DFT results

TiSi (Pnma), neutral vacant silicon site (Va_{Si}), rich limits from the elemental reference phases or the onset of spontaneous vacancy formation, neglecting secondary compound phases by RPBE on r2SCAN geometries (remark: not checked against measurements) => formation energy (Ti-rich) 1.07 eV, formation energy (Si-rich) 2.55 eV
SiOC(CH3)(CHC(CH3)(O)) adsorbed on Ir(100) by rev-vdW-DF2 (remark: this method missed its lab check) => formation energy (against CH4(g), H2O(g), SiH4(g) and H2(g)) 1.37 eV
CH2C(CH)O on the Al/Ru-terminated (110) surface of RuAl by RPBE//rev-vdW-DF2 (remark: the same calculation in rev-vdW-DF2 missed its lab check) => formation energy (against CH4(g), H2O(g) and H2(g)) 3.97 eV
O interstitial in amorphous In-Ga-O (In:Ga = 1:1), site stable as a peroxide at charge 0, O coordinated by Ga (1.94 Å) and In (2.27 Å), its partner O by Ga (1.89 Å) and Ga (2.07 Å), with EF at the CBM and the chemical potential taken from ½O2 by DD-PBE0 (remark: a learned potential made the glass; not checked against measurements, and a related check on crystals missed; a single hole may be bound too weakly; one site in one model) => formation energy (charge -1) 0.26 eV
CH3CH(CH3)N on Al/Cu-terminated η2-CuAl(001) (axis setting b < c < a) by rev-vdW-DF2 (remark: this method missed its lab check) => formation energy (against CH4(g), NH3(g) and H2(g)) 1.57 eV
H interstitial near the o-Hf0.5Zr0.5O2(100)/a-Al2O3 interface, 6.4 Å into the orthorhombic Hf0.5Zr0.5O2 from interface 1, bonded to 1 O at charge +1, bonded to 1 Hf + 2 Zr at charge -1, Fermi level at the VBM of orthorhombic Hf0.5Zr0.5O2, against H2 molecules by DFT-HSE06 (remark: one site in one model; the H stays a proton, with its electrons on the stack's own atoms; not checked against measurements) => formation energy (charge 0) 2.51 eV
interstitial O near the a-ZrO2/a-Al2O3 interface, 2.7 Å into the amorphous Al2O3 from interface 1, bonded to 1 Al + 1 O at charge +2, bonded to 2 Al + 1 Zr at charge -2, Fermi level at the VBM of amorphous ZrO2, against O2 molecules by DFT-r2SCAN (remark: one site in one model; its depth differs with its charge; not checked against measurements) => formation energy (charge -2) 2.79 eV
one C atom replacing Si in the vicinity of the SiO2/4H-SiC(11-20) interface, 2.0 Å into the amorphous SiO2 from interface 2, at a site bonded to 1 C + 3 O, Fermi level at the VBM of 4H-SiC, against graphite and Si by DFT-HSE06 (remark: one site in one model; includes a wider rearrangement of the stack; not converged with the cell's size; its depth differs with its charge; not checked against measurements) => formation energy (charge -1) 9.75 eV
interstitial O near the a-HfO2/a-InGaZnO4 interface, 3.2 Å into the amorphous HfO2 from interface 2, bonded to 1 Hf + 1 O at charge +2, bonded to 1 Ga + 2 In + 1 Zn at charge -2, Fermi level at the VBM of amorphous InGaZnO4, against O2 molecules by DFT-HSE06 (remark: one site in one model; the defect moves or rebonds away from this site; not converged with the cell's size; its depth differs with its charge; not checked against measurements) => formation energy (charge -2) 4.37 eV
N* on Mo(321) with 12.6 pre-adsorbed NH* per nm², in-plane cell area 1.11 nm² by RPBE//rev-vdW-DF2 (remark: the same calculation in rev-vdW-DF2 missed its lab check on clean surfaces) => formation energy (against NH3(g) and H2(g)) -0.21 eV, change in adsorption energy from the clean surface (positive if weaker) 0.29 eV
In_As point defect near the HfO2/In-terminated InAs(001) heterointerface, 8.2 Å into the InAs from interface 1, the upper cation-terminated (001) face of InAs against HfO2, at a site bonded to 4 In, Fermi level at the VBM of InAs, against tetragonal In and grey As by HISS (remark: one site in one model; includes a wider rearrangement of the stack; its depth differs with its charge; a hybrid's energy for a metal is a doubtful reference; not checked against measurements) => formation energy (charge +4) 2.47 eV
adsorbed Al(C2H5)(CH3) on the Al-terminated ZrAl3(110) slab in the D0₂₃ structure by RPBE//rev-vdW-DF2 (remark: the same calculation in rev-vdW-DF2 missed its lab check; some starts fell apart, so it may be short-lived) => formation energy (against Al(s), CH4(g) and H2(g)) 2.09 eV
near-interface O interstitial in Al2O3/Si(001), 0.6 Å into the Si from interface 2, the lower (001) face of Si against Al2O3, bonded to 2 Si at charge 0, bonded to 2 Al at charge -2, Fermi level at the VBM of Si, against O2 molecules by DFT-HSE06 (remark: one site in one model; not converged with the cell's size; not checked against measurements) => formation energy (charge 0) -3.58 eV
cyclo-C(CH2CH3)(Si)CHCHCHCH/CoSi2(110) (Co/Si termination) by r2SCAN+rVV10//rev-vdW-DF2 (remark: the same calculation in rev-vdW-DF2 missed its lab check) => formation energy (against CH4(g), SiH4(g) and H2(g)) 6.57 eV
interstitial H near the interface of amorphous SiO2 on β-Ga2O3(-201), 5.9 Å into the amorphous SiO2 from interface 2, bonded to 1 O at charge +1, bonded to 1 Si at charge -1, Fermi level at the VBM of β-Ga2O3, against H2 molecules by DFT-HSE06 (remark: one site in one model; includes a wider rearrangement of the stack; not converged with the cell's size; not checked against measurements) => formation energy (charge -1) 4.04 eV
C2H5 adsorbed on Ru(0001) precovered with 2.9 PF3 per nm², 1.02 nm² cell by rev-vdW-DF2 (remark: this method missed its lab check on clean surfaces) => formation energy (against CH4(g) and H2(g)) 0.69 eV, change in adsorption energy from the clean surface (positive if weaker) -0.05 eV